We ran r2SCAN+rVV10 on the reaction O-H* + ZrCp(NMe2)3 → O-Zr(C5H5)(NMe2)2* + HNMe2 (ZrCp(NMe2)3 = (cyclopentadienyl)tris(dimethylamido)zirconium) at a full inhibitor layer of (dimethylamino)trimethylsilane (bound by SiMe3(NMe2) + H* → SiC3H9* + C2H7N; 2.5 per nm²) on OH-terminated amorphous HfO2 (6.7 OH nm⁻²) (slab cell with a surface area of 1.19 nm²) (remark: not checked against measurements; a surface atom is drawn up, over an unknown barrier; one patch of a glass that a learned potential made; other bonds change too) and found that its energy of the separated products relative to the separated reactants is 0.31 eV.

We ran r2SCAN+rVV10 on HfCl4 adsorbed on a full inhibitor layer of acetic acid (bound by AcOH → C2H3O2* + ½ H2; 5.6 per nm²), less one molecule per cell, on bare TiN(100) (1.78 nm² cell) (remark: not checked against measurements) and found that its E_ads of the molecule (negative = bound) is -2.22 eV.

When HfCl4 adsorbed on a full inhibitor layer of pinacolborane (bound by HBpin → BC6H12O2* + ½ H2; 2.7 per nm²), less one molecule per cell, on Cu (111), bare (10 Pa gas pressure, 1.48 nm² cell) is calculated with transition-state theory on optB88-vdW//r2SCAN+rVV10 (remark: not checked against measurements; the inhibitors move aside, over an unknown barrier; with estimated vibrations), the log₁₀ of the equilibrium fractional surface coverage of the undissociated molecule at 250 °C, reactions excluded is -0.8.

When Hf(NO3)4 adsorbed on a full inhibitor layer of butanethiol (bound by BuSH → C4H9S* + ½ H2; 6.1 per nm²), less one molecule per cell, on W (110), bare (slab cell with a surface area of 1.48 nm²) is calculated with r2SCAN+rVV10 (remark: the adsorbed precursor is ionized, so this holds only at about one per cell; the reference layer relaxed to a lower form), the shortest oxygen–hydrogen distance, from the molecule to an inhibitor is 2.49 angstrom, the precursor Hf height above the top non-hydrogen atom of the undisturbed layer is 2.0 angstrom and the Bader net charge of the adsorbate is -0.58 e.